LAK predicts that CaScCu2Ge2 (P-3m1) has a density of states within about 0.2 eV of the Fermi level of 0.407 states/eV per atom. r²SCAN predicts that Cu3AgIn (Cm) has a density of states within about 0.2 eV of the Fermi level of 0.275 states/eV per atom. r²SCAN gives Ba2AuCu (R3m) a density of states within about 0.2 eV of the Fermi level of 0.644 states/eV per atom and a mean Fermi velocity of 3.573 10⁵ m/s. HSE predicts that Mg3Y3AuSi2 (P-62m) has a density of states within about 0.2 eV of the Fermi level of 0.196 states/eV per atom. HSE predicts that TiTaW2Si2 (Fmm2) has a density of states within about 0.2 eV of the Fermi level of 0.559 states/eV per atom. optB86b-vdW gives Nb2Pd (I4/mcm) (biaxial ε∥ = -0.8%, (001) plane) a density of states within about 0.2 eV of the Fermi level of 1.119 states/eV per atom, an energy relative to the unstrained cell of 2.676 meV/atom and a mean in-plane stress, positive in tension of -2.971 GPa. GGA-PBEsol gives VInO2 (R-3m) a density of states within about 0.2 eV of the Fermi level of 0.811 states/eV per atom, a mean Fermi velocity of 2.067 10⁵ m/s, a spin polarisation near the Fermi level of 83.06 % and a largest spin moment on one atom of 1.354 μB. r²SCAN gives Mg2GaSn (I4/mmm) a density of states within about 0.2 eV of the Fermi level of 0.417 states/eV per atom, a mean Fermi velocity of 12.12 10⁵ m/s, a Drude plasma energy (mean over directions) of 9.556 eV, a Drude plasma energy (in the basal plane) of 10.11 eV, a Drude plasma energy (along c) of 8.339 eV and a resistivity times mean free path, ρλ (mean over directions) of 7.763 10⁻¹⁶ Ω m². LDA gives CoSiN2 (P63/mmc) a density of states within about 0.2 eV of the Fermi level of 0.901 states/eV per atom. r²SCAN predicts that LaPdZnGe2 (I-4m2) (+1% biaxial strain in the (110) plane) has a density of states within about 0.2 eV of the Fermi level of 0.244 states/eV per atom, an energy relative to the unstrained cell of 1.972 meV/atom and a mean in-plane stress, positive in tension of 1.595 GPa. GGA-PBEsol predicts that LaCu4In2 (I4/mmm) (on the lattice of LaPd4In2) has a density of states within about 0.2 eV of the Fermi level of 0.381 states/eV per atom. r2SCAN+D3(BJ) gives ZrSnS2Te2 (P3m1) (-0.75% uniaxial strain along [11-20]) a density of states within about 0.2 eV of the Fermi level of 0.166 states/eV per atom, an energy relative to the unstrained cell of 0.358 meV/atom and a uniaxial stress, positive in tension of -0.475 GPa. HISS+SOC predicts that TiTaAlC (P63mc) has a density of states within about 0.2 eV of the Fermi level of 0.256 states/eV per atom. r²SCAN predicts that La2SnSe (P4/mmm) has a density of states within about 0.2 eV of the Fermi level of 0.223 states/eV per atom and a mean Fermi velocity of 5.044 10⁵ m/s. rSCAN gives ZrTiCuIn (P4mm) a density of states within about 0.2 eV of the Fermi level of 0.781 states/eV per atom. optPBE-vdW gives Ta8Hg (I4/mmm) a density of states within about 0.2 eV of the Fermi level of 0.865 states/eV per atom. rev-vdW-DF2 gives ZrCu4Al (F-43m) a density of states within about 0.2 eV of the Fermi level of 0.624 states/eV per atom. HSE predicts that C4SiGe3 (R3m) has a density of states within about 0.2 eV of the Fermi level of 0.128 states/eV per atom. HISS gives TiMoRu2 (Cmcm) a density of states within about 0.2 eV of the Fermi level of 0.521 states/eV per atom. HSE predicts that VGe2 (vanadium digermanide) (I4/mmm) has a density of states within about 0.2 eV of the Fermi level of 0.327 states/eV per atom and a mean Fermi velocity of 6.345 10⁵ m/s. SCAN predicts that h-ScRuSi has a density of states within about 0.2 eV of the Fermi level of 0.225 states/eV per atom. MS2 predicts that Ti6InGa (P-6m2) has a density of states within about 0.2 eV of the Fermi level of 0.860 states/eV per atom. SCAN gives BaAlSn (P-6m2) a density of states within about 0.2 eV of the Fermi level of 0.469 states/eV per atom and a mean Fermi velocity of 5.258 10⁵ m/s. GGA-PBEsol gives TiAg3 (P63/mmc) (+2% biaxial strain in the (0001) plane, other dimensions held) a density of states within about 0.2 eV of the Fermi level of 1.040 states/eV per atom, a spin polarisation near the Fermi level of 25.08 %, a largest spin moment on one atom of 0.762 μB, an energy relative to the unstrained cell of 10.46 meV/atom and a mean in-plane stress, positive in tension of 4.800 GPa. SG4 gives Zr2Cu2GaAl (P-6m2) a density of states within about 0.2 eV of the Fermi level of 0.821 states/eV per atom. HISS+SOC predicts that CaNiSn3 (I4mm) has a density of states within about 0.2 eV of the Fermi level of 0.247 states/eV per atom. GGA-PBEsol gives ScTaC2 (R-3m) a density of states within about 0.2 eV of the Fermi level of 0.148 states/eV per atom, a shear modulus (Hill average) of 183.1 GPa, a Young's modulus (Hill average) of 440.7 GPa, an elastic constant C11 of 499.2 GPa, an elastic constant C12 of 121.8 GPa and an elastic constant C13 of 133.1 GPa. GGA-PBEsol gives Hf2ZrCN2 (I4mm) a density of states within about 0.2 eV of the Fermi level of 0.243 states/eV per atom, a shear modulus (Hill average) of 185.0 GPa, a Young's modulus (Hill average) of 450.9 GPa, an elastic constant C11 of 510.1 GPa, an elastic constant C12 of 191.7 GPa and an elastic constant C13 of 112.3 GPa. r²SCAN gives ScNiCuAl (F-43m) a density of states within about 0.2 eV of the Fermi level of 0.553 states/eV per atom and a mean Fermi velocity of 4.832 10⁵ m/s. GGA-PBEsol predicts that MgTiNiCu (F-43m) has a density of states within about 0.2 eV of the Fermi level of 0.858 states/eV per atom, a mean Fermi velocity of 3.173 10⁵ m/s, a shear modulus (Hill average) of 52.95 GPa, a Young's modulus (Hill average) of 139.4 GPa, an elastic constant C11 of 172.3 GPa and an elastic constant C12 of 103.9 GPa. HSE gives Mg2Ti2Pd (I4/mmm) a density of states within about 0.2 eV of the Fermi level of 0.874 states/eV per atom, an elastic constant C13 of 48.51 GPa, an elastic constant C33 of 139.2 GPa and an elastic constant C44 of 57.94 GPa. HSE gives AlB2-type vanadium diboride (uniaxial strain ε = +1.5% along [0001]) a density of states within about 0.2 eV of the Fermi level of 0.306 states/eV per atom, a mean Fermi velocity of 6.123 10⁵ m/s, an energy relative to the unstrained cell of 2.870 meV/atom and a uniaxial stress, positive in tension of 7.894 GPa.